DFT results

1. HgSnSTe [C2/m], on the lattice of PbSnSTe: r²SCAN+SOC density of states within about 0.2 eV of the Fermi level 0.460 states/eV per atom
2. niobium monoxide [Pm-3m]: HSE12s density of states within about 0.2 eV of the Fermi level 0.215 states/eV per atom
3. Sc3Sb2Se [Immm]: r²SCAN density of states within about 0.2 eV of the Fermi level 0.370 states/eV per atom
4. Zr2NbIr [Ama2], on the lattice of Ta2NbIr: HSE06 density of states within about 0.2 eV of the Fermi level 0.722 states/eV per atom
5. ZrCu5Ga [P4/mmm]: PBEsol density of states within about 0.2 eV of the Fermi level 0.410 states/eV per atom
6. manganese aluminum [Pm-3m], +2% biaxial strain in the (111) plane, other dimensions held: HSE06 density of states within about 0.2 eV of the Fermi level 0.317 states/eV per atom, spin polarisation near the Fermi level -57.86 %, largest spin moment on one atom 3.943 μB, energy relative to the unstrained cell 10.06 meV/atom, mean in-plane stress, positive in tension 5.172 GPa [experiment: unstrained MnAl (τ, P4/mmm): ordered moment 1.94 μB (for Mn)]
7. Sr2FeO2F2 [I4/mmm], -1.2% uniaxial strain along [110]: TM density of states within about 0.2 eV of the Fermi level 0.222 states/eV per atom, spin polarisation near the Fermi level -70.86 %, largest spin moment on one atom 3.153 μB
8. SrZn5 [F-43m]: r²SCAN+SOC density of states within about 0.2 eV of the Fermi level 0.350 states/eV per atom
9. SrIr2O6 [P-31m], +3.6% shear strain between [11-20] and [1-100]: r²SCAN density of states within about 0.2 eV of the Fermi level 0.509 states/eV per atom, spin polarisation near the Fermi level 51.40 %, largest spin moment on one atom 0.488 μB
10. Si5C4Ge [Cm]: r²SCAN+SOC density of states within about 0.2 eV of the Fermi level 0.088 states/eV per atom
11. AgCu2AsTe4 [I-42m], +0.8% biaxial strain in the (001) plane: optB88-vdW density of states within about 0.2 eV of the Fermi level 0.286 states/eV per atom
12. Ti3Cd [P63/mmc]: vdW-DF2 density of states within about 0.2 eV of the Fermi level 1.740 states/eV per atom
13. Fe2MnPd [Cmmm]: r²SCAN (remark: not the ground state) density of states within about 0.2 eV of the Fermi level 0.776 states/eV per atom, mean Fermi velocity 3.375 10⁵ m/s, spin polarisation near the Fermi level -65.13 %, largest spin moment on one atom 3.794 μB
14. La4SiSeS2 [P2/m], on the lattice of Y4SiSeS2: PBEsol density of states within about 0.2 eV of the Fermi level 0.405 states/eV per atom
15. SrCu4As2 [R-3m]: WC density of states within about 0.2 eV of the Fermi level 0.243 states/eV per atom
16. Hf5Ni3 [P4/mmm]: SCAN density of states within about 0.2 eV of the Fermi level 0.801 states/eV per atom
17. Ti3WRu2 [P4/mmm]: HISS density of states within about 0.2 eV of the Fermi level 0.427 states/eV per atom
18. ordered Si1.5Ge0.5C [Imm2]: PBEsol density of states within about 0.2 eV of the Fermi level 0.129 states/eV per atom
19. Pd2CuSn4 [R-3m], +3.6% shear strain between [0001] and [1-100]: PBEsol density of states within about 0.2 eV of the Fermi level 0.368 states/eV per atom, energy relative to the unstrained cell 3.204 meV/atom, shear stress 1.410 GPa
20. HfNbCN [P-6m2]: mBEEF density of states within about 0.2 eV of the Fermi level 0.154 states/eV per atom
21. Hf2GeN [P63/mmc]: LDA density of states within about 0.2 eV of the Fermi level 0.344 states/eV per atom
22. Mg2Lu2Zr [I4/mmm]: r²SCAN+SOC density of states within about 0.2 eV of the Fermi level 0.669 states/eV per atom
23. vanadium aluminum carbide MAX phase [P6_3/mmc], -0.5% biaxial strain in the (10-10) plane: PBEsol density of states within about 0.2 eV of the Fermi level 0.545 states/eV per atom, energy relative to the unstrained cell 0.768 meV/atom, mean in-plane stress, positive in tension -2.062 GPa
24. NiAs-type BeTe [P63/mmc]: PBEsol density of states within about 0.2 eV of the Fermi level 0.166 states/eV per atom, mean Fermi velocity 5.661 10⁵ m/s, energy relative to the zinc blende structure 421.2 meV/atom
25. TiNb2Mo3 [Cmm2]: vdW-DF2 density of states within about 0.2 eV of the Fermi level 1.111 states/eV per atom
26. La3YO [Pm-3m], on the lattice of La3InO: PBEsol (remark: doubtful) density of states within about 0.2 eV of the Fermi level 0.821 states/eV per atom
27. HfTiNbN3 [I4mm], at 1.5 GPa: OFR2 density of states within about 0.2 eV of the Fermi level 0.335 states/eV per atom
28. CaGe [Cmcm], +3% biaxial strain in the (001) plane, other dimensions held: HSE06 density of states within about 0.2 eV of the Fermi level 0.319 states/eV per atom, energy relative to the unstrained cell 15.62 meV/atom, mean in-plane stress, positive in tension 3.063 GPa
29. Y3ZnNiCuAl3 [P-6]: MS0 (remark: doubtful: it relaxed to a cell whose proportions differ from the given one's by over 8%) density of states within about 0.2 eV of the Fermi level 0.538 states/eV per atom
30. VPbO2 [R-3m], +3% uniaxial strain along [1-100]: MS-B86bl density of states within about 0.2 eV of the Fermi level 0.492 states/eV per atom, mean Fermi velocity 3.292 10⁵ m/s, spin polarisation near the Fermi level 85.19 %, largest spin moment on one atom 1.770 μB
31. MoNiAl2 [Fm-3m], +1% biaxial strain in the (001) plane: HSE06 density of states within about 0.2 eV of the Fermi level 0.665 states/eV per atom, mean Fermi velocity 5.175 10⁵ m/s, mean in-plane stress, positive in tension 2.548 GPa
32. tin arsenide [P6_3/mmc]: PBEsol density of states within about 0.2 eV of the Fermi level 0.275 states/eV per atom, shear modulus (Hill average) 41.24 GPa, Young's modulus (Hill average) 103.4 GPa, elastic constant C11 107.1 GPa, elastic constant C12 44.98 GPa, elastic constant C13 41.69 GPa